Simulation summary

Crystal & Space group & System & Method & Remark & Result \\
\hline
Ta3V2C5 & R-3m & neutral vacant carbon site (next to 6 V), 40-atom simulation cell & PBEsol+DMFT & - & maximum PM-phase persistent d-shell moment 0.163 μB; largest instantaneous d-shell magnetic moment 1.768 μB \\
SrPdMnGe2 & I-4m2 & (100) surface, 6.4 Å film & PBEsol+DMFT & - & maximum PM-phase persistent d-shell moment 3.462 μB; largest instantaneous d-shell magnetic moment 3.605 μB \\
Sc2TiO5 & Cmcm & (001) slab, 10.0-Å-thick slab & PBEsol+DMFT & - & maximum PM-phase persistent d-shell moment 0.028 μB; largest instantaneous d-shell magnetic moment 1.199 μB \\
CaFeSn3 & I4mm & - & PBEsol+DMFT & - & maximum PM-phase persistent d-shell moment 0.731 μB; largest instantaneous d-shell magnetic moment 1.836 μB; m*/m_band 1.510 \\
Mn4Ru4Rh4SiGe3 & P-43m & - & PBEsol+DMFT & - & maximum PM-phase persistent d-shell moment 3.752 μB; largest instantaneous d-shell magnetic moment 3.881 μB \\
Cs3MnCl5 & I4/mcm & - & PBEsol+DMFT & - & maximum PM-phase persistent d-shell moment 4.838 μB; largest instantaneous d-shell magnetic moment 4.854 μB \\
rhombohedral BiFeO3 & - & tellurium incorporated on the bismuth sublattice, 1/6 substitution & PBEsol+DMFT & - & maximum PM-phase persistent d-shell moment 4.740 μB; largest instantaneous d-shell magnetic moment 4.765 μB \\
Sc2Co3Cu2Au2 & Fmm2 & - & PBEsol+DMFT & - & maximum PM-phase persistent d-shell moment 0.751 μB; largest instantaneous d-shell magnetic moment 1.546 μB; m*/m_band 2.285 \\
NaSrRhF6 & P312 & - & PBEsol+DMFT & - & maximum PM-phase persistent d-shell moment 0.037 μB; largest instantaneous d-shell magnetic moment 0.782 μB \\
BaSrCuO3 & C2/c & - & PBEsol+DMFT & - & maximum PM-phase persistent d-shell moment 0.112 μB; largest instantaneous d-shell magnetic moment 0.718 μB; m*/m_band 1.364 \\
BaMg2FeH8 & P-3m1 & - & PBEsol+DMFT & - & maximum PM-phase persistent d-shell moment 0.033 μB; largest instantaneous d-shell magnetic moment 1.306 μB \\
Ni4MnFe3 & I4/mmm & - & PBEsol+DMFT & - & maximum PM-phase persistent d-shell moment 2.887 μB; largest instantaneous d-shell magnetic moment 3.224 μB \\
RuB & Immm & - & PBEsol+DMFT & - & maximum PM-phase persistent d-shell moment 0.081 μB; largest instantaneous d-shell magnetic moment 1.511 μB; m*/m_band 1.137 \\
alpha-FeMoO4 & C2/m & bismuth incorporated on the iron sublattice (site 1 of 2), 1/4 substitution & PBEsol+DMFT & - & maximum PM-phase persistent d-shell moment 3.842 μB; largest instantaneous d-shell magnetic moment 3.877 μB \\
RuCuAl & F-43m & Mo substituting for Ru, 12.5% Mo & PBEsol+DMFT & - & maximum PM-phase persistent d-shell moment 0.491 μB; largest instantaneous d-shell magnetic moment 1.893 μB \\
BaSrMnO4 & I4mm & - & PBEsol+DMFT & - & maximum PM-phase persistent d-shell moment 2.960 μB; largest instantaneous d-shell magnetic moment 3.166 μB \\
Y3RuAl3Sn2 & P-62m & - & PBEsol+DMFT & - & maximum PM-phase persistent d-shell moment 0.065 μB; largest instantaneous d-shell magnetic moment 1.448 μB; m*/m_band 1.025 \\
CrCoB & Fmmm & (110) slab, 7.1-Å-thick slab & PBEsol+DMFT & - & maximum PM-phase persistent d-shell moment 3.362 μB; largest instantaneous d-shell magnetic moment 3.655 μB \\
Fe2Pt2Ni5 & C2/m & - & PBEsol+DMFT & - & maximum PM-phase persistent d-shell moment 2.463 μB; largest instantaneous d-shell magnetic moment 2.728 μB \\
NiAuTe4 & P2/m & neutral vacant tellurium site (4-fold site), 24-atom simulation cell & PBEsol+DMFT & - & maximum PM-phase persistent d-shell moment 0.153 μB; largest instantaneous d-shell magnetic moment 1.026 μB \\
MnNiZn4Cd2 & P4/mmm & - & PBEsol+DMFT & - & maximum PM-phase persistent d-shell moment 2.944 μB; largest instantaneous d-shell magnetic moment 3.164 μB \\
PdCoGe & P-62m & - & PBEsol+DMFT & not the ground state & maximum PM-phase persistent d-shell moment 0.870 μB; largest instantaneous d-shell magnetic moment 1.578 μB \\
Sr2RuAgO6 & R3 & cesium incorporated on the strontium sublattice (6-fold site), 1/8 substitution & PBEsol+DMFT & - & maximum PM-phase persistent d-shell moment 1.716 μB; largest instantaneous d-shell magnetic moment 2.240 μB \\
Zr2V3Mn & R-3m & Ti substituting for Zr, 1 in 8 & PBEsol+DMFT & - & maximum PM-phase persistent d-shell moment 0.289 μB; largest instantaneous d-shell magnetic moment 1.998 μB \\
In2CrAlO6 & R3 & fluorine incorporated on the oxygen sublattice (site 2 of 2), 16.7% F substitution & PBEsol+DMFT & - & maximum PM-phase persistent d-shell moment 3.863 μB; largest instantaneous d-shell magnetic moment 3.921 μB \\
TlNiGaF6 & P312 & (11-20) slab, 5.2-Å-thick slab & PBEsol+DMFT & - & maximum PM-phase persistent d-shell moment 1.939 μB; largest instantaneous d-shell magnetic moment 1.955 μB \\
CrPd9Ag2 & P4/mmm & lithium incorporated on the palladium sublattice (site 1 of 4), 1/18 substitution & PBEsol+DMFT & not the ground state & maximum PM-phase persistent d-shell moment 4.144 μB; largest instantaneous d-shell magnetic moment 4.259 μB \\
KV5S8 & C2/m & - & PBEsol+DMFT & - & maximum PM-phase persistent d-shell moment 1.688 μB; largest instantaneous d-shell magnetic moment 2.307 μB \\
Ag2CoIrTe4 & P2/m & - & PBEsol+DMFT & - & maximum PM-phase persistent d-shell moment 0.139 μB; largest instantaneous d-shell magnetic moment 1.314 μB; m*/m_band 1.130 \\
Mn2CoGa & F-43m & titanium incorporated on the cobalt sublattice, 25% Ti substitution & PBEsol+DMFT & - & maximum PM-phase persistent d-shell moment 3.110 μB; largest instantaneous d-shell magnetic moment 3.379 μB \\
AlB2-type VB2 & - & cobalt incorporated on the vanadium sublattice, 25% Co substitution & PBEsol+DMFT & - & maximum PM-phase persistent d-shell moment 0.351 μB; largest instantaneous d-shell magnetic moment 1.793 μB \\
Fe4PtNi & - & (110)-oriented slab, slab thickness of about 8 Å, indexed in the ordered cell, Fe atoms nearest the surface replaced with Cu & PBEsol+DMFT & - & maximum PM-phase persistent d-shell moment 2.441 μB; largest instantaneous d-shell magnetic moment 2.703 μB \\